Simulation summary

At the DFT-r2SCAN level, tetragonal BaMg2PtGe [No. 107] shows a states at the Fermi level per eV per atom of its element (Ba 5d) of 0.67, a states at the Fermi level per eV per atom of its element (Pt 5d) of 0.14, a states at the Fermi level per eV per atom of its element (Ge 4s) of 0.033 and a states at the Fermi level per eV per atom of its element (Ge 4p) of 0.60.
According to DFT-r2SCAN, tetragonal Pd7SnBi2P2 [No. 139] has a states at the Fermi level per eV per atom of its element (Pd 4d) of 0.20, a states at the Fermi level per eV per atom of its element (Sn 5s) of 0.036, a states at the Fermi level per eV per atom of its element (Sn 5p) of 0.32, a states at the Fermi level per eV per atom of its element (Bi 6s) of 0.040, a states at the Fermi level per eV per atom of its element (Bi 6p) of 0.48 and a states at the Fermi level per eV per atom of its element (P 3p) of 0.39.
According to DFT-r2SCAN, rhombohedral Nd2Zn17 [No. 166] has a states at the Fermi level per eV per atom of its element (Nd 5d) of 0.64 and a states at the Fermi level per eV per atom of its element (Zn 3d) of 0.005.
At the DFT-r2SCAN level, K2YbHgF6 [C2] shows a states at the Fermi level per eV per atom of its element (Yb 5d) of 0.013, a states at the Fermi level per eV per atom of its element (Yb 4f) of 1.08, a states at the Fermi level per eV per atom of its element (Hg 5d) of 0.001 and a states at the Fermi level per eV per atom of its element (F 2p) of 0.023.
According to r2SCAN+rVV10, Ba4Se2BrCl [P2/m] has a states at the Fermi level per eV per atom of its element (Ba 5d) of 0.76, a states at the Fermi level per eV per atom of its element (Se 4p) of 0.036, a states at the Fermi level per eV per atom of its element (Br 4p) of 0.036 and a states at the Fermi level per eV per atom of its element (Cl 3p) of 0.035.
According to DFT-r2SCAN, monoclinic Ce2PtP2O [No. 12] has a states at the Fermi level per eV per atom of its element (Ce 5d) of 0.18, a states at the Fermi level per eV per atom of its element (Ce 4f) of 2.45, a states at the Fermi level per eV per atom of its element (Pt 5d) of 0.16, a states at the Fermi level per eV per atom of its element (P 3p) of 0.13 and a states at the Fermi level per eV per atom of its element (O 2p) of 0.017.
At the DFT-r2SCAN level, Hf2CuC [Cmcm] shows a states at the Fermi level per eV per atom of its element (Hf 5d) of 0.67, a states at the Fermi level per eV per atom of its element (Cu 3d) of 0.097 and a states at the Fermi level per eV per atom of its element (C 2p) of 0.11.
According to DFT-r2SCAN, Sc3IrGe3 [Cmcm] has a states at the Fermi level per eV per atom of its element (Sc 3d) of 1.01, a states at the Fermi level per eV per atom of its element (Ir 5d) of 0.61, a states at the Fermi level per eV per atom of its element (Ge 4s) of 0.034 and a states at the Fermi level per eV per atom of its element (Ge 4p) of 0.18.
At the DFT-r2SCAN level, La6Ag5Ga [Immm] shows a states at the Fermi level per eV per atom of its element (La 5d) of 1.29, a states at the Fermi level per eV per atom of its element (La 4f) of 0.12, a states at the Fermi level per eV per atom of its element (Ag 4d) of 0.081, a states at the Fermi level per eV per atom of its element (Ga 4s) of 0.028 and a states at the Fermi level per eV per atom of its element (Ga 4p) of 0.49.
At the DFT-r2SCAN level, tetragonal Y2NiRh [No. 123] shows a states at the Fermi level per eV per atom of its element (Y 4d) of 0.44, a states at the Fermi level per eV per atom of its element (Ni 3d) of 0.51 and a states at the Fermi level per eV per atom of its element (Rh 4d) of 0.38.
At the DFT-r2SCAN level, Sr3BiO6 [R-3] shows a states at the Fermi level per eV per atom of its element (Sr 4d) of 0.059, a states at the Fermi level per eV per atom of its element (Bi 6s) of 0.001, a states at the Fermi level per eV per atom of its element (Bi 6p) of 0.005 and a states at the Fermi level per eV per atom of its element (O 2p) of 0.99.
At the DFT-r2SCAN level, hexagonal CaYPt4In2 [No. 187] shows a states at the Fermi level per eV per atom of its element (Ca 3d) of 0.24, a states at the Fermi level per eV per atom of its element (Y 4d) of 0.43, a states at the Fermi level per eV per atom of its element (Pt 5d) of 0.18, a states at the Fermi level per eV per atom of its element (In 5s) of 0.066 and a states at the Fermi level per eV per atom of its element (In 5p) of 0.45.
According to DFT-r2SCAN, cubic Cu2AgSn [No. 225] has a states at the Fermi level per eV per atom of its element (Cu 3d) of 0.067, a states at the Fermi level per eV per atom of its element (Ag 4d) of 0.045, a states at the Fermi level per eV per atom of its element (Sn 5s) of 0.066 and a states at the Fermi level per eV per atom of its element (Sn 5p) of 0.40.
At the DFT-r2SCAN level, monoclinic Mn6Ge5 [No. 12] shows a states at the Fermi level per eV per atom of its element (Mn 3d) of 0.56, a states at the Fermi level per eV per atom of its element (Ge 4s) of 0.022 and a states at the Fermi level per eV per atom of its element (Ge 4p) of 0.22.
At the DFT-r2SCAN level, Sc12Co6Cu [Im-3] shows a states at the Fermi level per eV per atom of its element (Sc 3d) of 0.69, a states at the Fermi level per eV per atom of its element (Co 3d) of 0.49 and a states at the Fermi level per eV per atom of its element (Cu 3d) of 0.041.
According to DFT-r2SCAN, cubic ordered Hf0.25Zr0.75P [No. 221] has a states at the Fermi level per eV per atom of its element (Hf 5d) of 0.62, a states at the Fermi level per eV per atom of its element (Zr 4d) of 0.75 and a states at the Fermi level per eV per atom of its element (P 3p) of 0.11.